DFT results

Calculations on Mg6Se5O in P31m with DFT (r2SCAN) yield a density ρ of 3.349 g/cm3, a mean distance to the closest neighbouring atom of 2.323 Å, an a-axis length of 7.020 Å, a cell parameter along the c axis of 6.467 Å, a mean bond length at the Se site for 4-fold coordination of 2.568 Å and a mean bond length at the O site for 4-fold coordination of 2.040 Å. Calculations on trigonal CuAs in P-3m1, no. 164 with DFT (r2SCAN) yield a density ρ of 6.525 g/cm3, a mean distance to the closest neighbouring atom of 2.383 Å, an a-axis length of 3.832 Å, a cell parameter along the c axis of 5.541 Å and a Cu-site bond length averaged over the 3 nearest neighbours of 2.383 Å. With rVV10, we obtain for monoclinic MgO₄ in P2/m, no. 10 a density ρ of 2.433 g/cm3, a mean distance to the closest neighbouring atom of 1.547 Å, an a-axis length of 2.813 Å, a unit cell dimension b of 2.809 Å, a cell parameter along the c axis of 7.628 Å and a β angle of the conventional unit cell of 90.29 deg. With DFT-PBEsol, we obtain for monoclinic Pd₇Au in C2/m, no. 12 a density ρ of 13.14 g/cm3, a mean distance to the closest neighbouring atom of 2.742 Å, an a-axis length of 18.76 Å, a unit cell dimension b of 2.751 Å, a cell parameter along the c axis of 4.770 Å and a β angle of the conventional unit cell of 104.6 deg. Calculations on monoclinic CdHg₂MgS₄ in Cm, no. 8 with hybrid DFT (HSE06) yield a density ρ of 5.537 g/cm3, a mean distance to the closest neighbouring atom of 2.504 Å, an a-axis length of 13.72 Å, a unit cell dimension b of 4.148 Å, a cell parameter along the c axis of 7.135 Å and a β angle of the conventional unit cell of 100.2 deg. Calculations on monoclinic SrH₂PbO₂BrCl in Cm, no. 8 with hybrid DFT (HSE06) yield a density ρ of 4.791 g/cm3, a mean distance to the closest neighbouring atom of 1.780 Å, an a-axis length of 11.56 Å, a unit cell dimension b of 4.039 Å, a cell parameter along the c axis of 7.331 Å and a β angle of the conventional unit cell of 116.0 deg. Calculations on monoclinic CuSn in P2/m, no. 10 with DFT-PBEsol yield a density ρ of 8.058 g/cm3, a mean distance to the closest neighbouring atom of 2.608 Å, an a-axis length of 5.554 Å, a unit cell dimension b of 3.454 Å, a cell parameter along the c axis of 6.342 Å and a β angle of the conventional unit cell of 112.2 deg. With DFT (r2SCAN), we obtain for Ag2PbCdCl6 in R3 a density ρ of 4.778 g/cm3, a mean distance to the closest neighbouring atom of 2.672 Å, an a-axis length of 6.929 Å, a cell parameter along the c axis of 18.76 Å and a mean bond length at the Ag site for 6-fold coordination of 2.783 Å. With DFT (r2SCAN), we obtain for rhombohedral MgSn₃S₂Se₂ in R-3m, no. 166 a density ρ of 5.146 g/cm3, a mean distance to the closest neighbouring atom of 2.869 Å, an a-axis length of 4.074 Å, a cell parameter along the c axis of 40.57 Å and a Sn-site bond length averaged over the 6 nearest neighbours of 2.960 Å. Calculations on SnS2 in I-42d with DFT (r2SCAN) yield a density ρ of 3.497 g/cm3, a mean distance to the closest neighbouring atom of 2.411 Å, an a-axis length of 5.924 Å, a cell parameter along the c axis of 9.895 Å and a mean bond length at the S site for 2-fold coordination of 2.411 Å. As measured, SnS2 (hexagonal, P-3m1) has a density of 4.5 g/cm³. With DFT (r2SCAN), we obtain for rhombohedral Ba₂AuO₂F in R-3m, no. 166 a density ρ of 6.507 g/cm3, a mean distance to the closest neighbouring atom of 2.342 Å, an a-axis length of 4.291 Å, a cell parameter along the c axis of 25.10 Å and an Au-site bond length averaged over the 2 nearest neighbours of 2.006 Å. Calculations on tetragonal HfTa₃In₈ in I4/mmm, no. 139 with DFT (r2SCAN) yield a density ρ of 10.39 g/cm3, a mean distance to the closest neighbouring atom of 2.900 Å, an a-axis length of 6.007 Å, a cell parameter along the c axis of 14.53 Å, a mean bond length at the Hf site for 12-fold coordination of 3.048 Å and a mean bond length at the Ta site for 12-fold coordination of 3.042 Å.